Calculated properties

| formula | space group | case | functional | remark | result |
|---|---|---|---|---|---|
| dissociation of adsorbed SiH₂ into adsorbed SiH and H on Rh(111) | - | - | optB88-vdW//rev-vdW-DF2 | the same calculation in rev-vdW-DF2 missed its lab check; a bond is so stretched that an adsorbate may be little more than its pieces; further bonds break past the saddle | activation energy (Ea) relative to the adsorbed reactant state 0.00 eV |
| near-interfacial V_O in an amorphous Al₂O₃/SiO₂ bilayer, both layers amorphous | - | 4.4 Å from interface 1 on the amorphous Al₂O₃ side, bonded to 3 Al atoms, EF at the valence-band top of amorphous Al₂O₃, relative to molecular O₂ | HSE06 | one site in one model; includes a wider rearrangement of the stack; not checked against measurements | E^f (q = +1) 2.46 eV |
| otherwise H-covered Ge(001)-2×1 | - | reaction NH3(g) → NH2* + H* (dissociative adsorption) at the two atoms of one dimer (bare Ge and bare Ge), 2.56 nm² cell | r2SCAN+rVV10 | this method missed its lab check on barriers | Ea from the adsorbed state 1.20 eV; ΔETS with reactants at infinite separation as reference 0.07 eV; energy barrier of the reverse step 1.22 eV |
| diamond(111) with each topmost C atom bonded to one H atom | - | band of the C-H stretch of CH bonded to three C (4 modes per cell) at the reacting site after the step C-H* + MoO2Cl2 → C-MoO2Cl* + HCl, in-plane cell area of 0.9 nm² | PBEsol | the product may have lower forms | mean length of the bonds involved in the stretch 1.110 angstrom |
| 3C-SiC | F4̄3m | point defect Siᵢ, 3C polytype, charge +1, spin 1/2, about Cs symmetry, nucleus: C with 4 Si at 1.89 to 1.91 Å, 2.68 Å from the atom with the most spin, mean of 2 alike | PBEsol on HSE06 geometries | this charge is never the stable one; the state is in doubt | ¹³C isotropic hyperfine parameter a_iso 18.5 MHz; dipolar ¹³C hyperfine coupling constant T (A∥ = a_iso + 2T) 3.35 MHz; spin density integrated over the atom's Voronoi cell 0.041 electrons |
| few-layer MoS₂ (N = 4, stacking order AbA BcB AbA BcB) | - | stacking written from the bottom layer up, anion sites capitalized | rev-vdW-DF2 | not checked against measurements | VBM energy with the top-side vacuum level set to zero -5.575 eV; CB edge position vs. top vacuum level -4.584 eV |
| Sr on the Al site at the 180° domain boundary on the (112̄0) plane in wurtzite AlN | - | inversion boundary with armchair structure, defects carrying charge -1, one in each 107 Å² of the wall plane | r2SCAN+rVV10 | - | smallest Sr bond length, most stable domain-wall configuration 2.30 angstrom; net atomic charge of Sr from Bader analysis, most stable site at the DW 1.39 e; d_min(Sr) in the preferred domain 2.30 angstrom; q_Bader(Sr) in the preferred domain 1.39 e |
| HfO₂, polar orthorhombic phase (Pca21) | - | -3% biaxially strained (111) film, homogeneous polarization reversal, O ions traversing the metal planes, Pbcm path | r2SCAN+rVV10 | this method missed its lab check; real films switch at far lower fields | Ec (intrinsic, max. path slope, forward) 15.4 MV/cm; intrinsic coercive field from the maximum slope of the switching path, backward 15.4 MV/cm |
| single Mo adatom on the Nb(100) surface | - | - | PBEsol | the same calculation in r2SCAN+rVV10 missed its lab check on barriers | adatom migration barrier for hopping in the most favourable direction 1.237 eV |
| single O atom inserted into amorphous Ru₇₀Ta₃₀ | - | no ZPVE, mean of per-cell values | PBEsol on rescaled r2SCAN geometries | not checked against measurements; a most stable site has a host atom moved to another place, and a lower one may have been missed; for H in metallic glasses such barriers are mostly above the measured ones; a learned potential made the glass | Ea,diff 1.93 eV |
| ligand-exchange equilibrium [VF₅(OH)]⁻ + HF ⇌ [VF₆]⁻ + H₂O in water | - | - | ωB97M-V/C-PCM//B3LYP-D4 with no outer waters | not checked against measurements, and ωB97M-V/SMD's mean absolute error on binding constants is 8.1 log units | logarithm of the equilibrium constant (log_10 K) at 25 °C 3.7 |
| cadmium-doped InAs (F-43m) with a dopant concentration of 6.6×10²⁰ atoms/cm³ (3.7% of the indium replaced) | - | neutral dopants in a periodic supercell, lattice constants fixed at the undoped r2SCAN+rVV10 values, without SOC | TASK on r2SCAN geometries | the same calculation in HSE06 missed its lab check | rigid-band blue shift of the absorption edge of the undoped host at the same hole density 0.403 eV; rigid-band m*_opt of the dopant-free host at matched hole concentration 0.464 m_0; rigid-band unscreened plasma energy of the pristine host at equal hole density 1.40 eV |